{"compound": "Sn1 Ta1 Te4", "space_group": "P2/m, no. 10", "method": "r2SCAN+rVV10", "average nearest-neighbor distance at the 6-coordinate Sn site [Å]": 2.992}
{"compound": "S4 Sn1 Ta1", "space_group": "P2/m, no. 10", "method": "r2SCAN+D3(BJ)", "average nearest-neighbor distance at the 6-coordinate Sn site [Å]": 2.596}
{"compound": "Pb3Sn2TiO9", "space_group": "Pm", "method": "DFT (r2SCAN)", "average nearest-neighbor distance at the 6-coordinate Sn site [Å]": 2.057}
{"compound": "Hf1 Se2 Sn1 Te2", "space_group": "P2/m, no. 10", "method": "rVV10", "average nearest-neighbor distance at the 6-coordinate Sn site [Å]": 2.959}
{"compound": "Hf1 O8 Sn3", "space_group": "P2/m, no. 10", "method": "DFT (PBEsol)", "average nearest-neighbor distance at the 6-coordinate Sn site [Å]": 2.073}
{"compound": "ordered SnS0.5Te0.5", "space_group": "Cm, no. 8", "method": "DFT (PBEsol)", "average nearest-neighbor distance at the 6-coordinate Sn site [Å]": 3.010}
{"compound": "O6 Pb2 Sn1 Ti1", "space_group": "P2_1/c, no. 14", "method": "DFT (PBEsol)", "average nearest-neighbor distance at the 6-coordinate Sn site [Å]": 2.058}
{"compound": "ordered SnSSe0.75Te0.25", "space_group": "Pm, no. 6", "method": "r2SCAN+rVV10", "average nearest-neighbor distance at the 6-coordinate Sn site [Å]": 2.676}